Calculated properties

La-Ir-Au-Ga compound LaIrAuGa2 (P4/nmm); MACE-MPA-0 (machine-learned potential); K0 92 GPa